formula, symmetry, method, bulk modulus [GPa]
Ti3Au3Zn3AlGa2, P-1, r²SCAN, 133